According to rVV10, Zr substituting for Nb in 2H-NbSe2 (P63/mmc) (1 in 8) (remark: doubtful: the cells may differ in a second way, such as a distortion that only some of them made, so their differences needn't come from the stated change) has a DOS near EF (about ±0.4 eV) of 0.695 states/eV per atom.

According to HSE06, Yb_Cd⁰ in trigonal YbCdGe (P31m) (27-atom supercell) (remark: doubtful) has a DOS near EF (about ±0.4 eV) of 0.085 states/eV per atom.

According to HSE06, Sb substituting for Te in Te (Pm-3m) (1 in 64) has a DOS near EF (about ±0.4 eV) of 0.515 states/eV per atom.

At the BEEF-vdW level, Ag_Pd in trigonal Co5Pd (P-3m1) (dopant: Ag, 12.5%) shows a DOS near EF (about ±0.4 eV) of 1.010 states/eV per atom, a DOS spin polarization near EF of -66.84 %, a net μ_spin per cell of 68.47 μB and a maximum local spin moment of 1.812 μB.

According to EV93, Ge substituting for C in Si2C (I41/amd) (1 in 10) has a DOS near EF (about ±0.4 eV) of 0.119 states/eV per atom.

According to mBEEF, trigonal Ti5V3Al2N6 (P3m1) has a DOS near EF (about ±0.4 eV) of 0.522 states/eV per atom.

According to PBEsol, Sb_Ni⁰ (site 1 of 2) in hexagonal Ni6InSb (P-6m2) (24-atom supercell) has a DOS near EF (about ±0.4 eV) of 0.739 states/eV per atom.

According to r2SCAN, hexagonal Hf5TiTe6 (P-62m) has a DOS near EF (about ±0.4 eV) of 0.250 states/eV per atom and a formation energy referenced to the P-6m2 phases of TiTe and HfTe of 4.028 meV per atom.